Simulation summary

(10-11)-oriented rhombohedral Co1 Fe3 Si4 surface (R3), slab: large
functional: RPBE
E_ad of H using RPBE: -0.15 eV
E_ad of N using RPBE: 0.04 eV
ΔE_H* − ΔE_N* (RPBE): -0.19 eV

rhombohedral N4 Sr1 Th3 (R-3m)
functional: r2SCAN
computed bandgap: 0.0 eV

tetragonal Ag1 Rh1 Sc1 Zr1 (P4/nmm)
functional: r2SCAN
net spin moment: 0.0 Bohr magnetons per atom

SbS2 (C2/m), interstitial H
functional: the study of a defect (r2SCAN+rVV10, against HSE06's band edges)
mid-gap defect formation energy in the most favourable chemical-potential limit: 1.02 eV